Computed values

Crystal  Space group  System  Functional  Effective mass of electrons [m_0]
K₃Ag₂AuAs₂  C2/m, #12  -  DFT-r2SCAN  0.26
ordered PbS₀.₈Se₀.₂  I4/m, #87  -  MGGAC  0.17
AgHBr2  I4/mcm  -  DFT-PBEsol  0.19
LaAlSiO  P6₃mc, #186  at 7.5 GPa  mTASK  0.28